Calculated properties

Crystal, Space group, Case, Functional, Surface energy [J/m²]
CaPtCuGa2, I-4m2, "(100) surface, 4.1 Å film", r2SCAN, 1.00